DFT results

* Pd2LaGe2 (I4/mmm): r2SCAN density of states within about 0.2 eV of the Fermi level 0.506 states/eV per atom